DFT results

Q: What does rev-vdW-DF2 give for Cr5NiPt2N2 (I4/mmm, tetragonal) (remark: doubtful: it includes the strain energy of another functional's geometry)?
A: The alloy formation enthalpy from the Pm-3m parent compounds Ni3PtN and Cr3PtN is 22.74 meV per atom.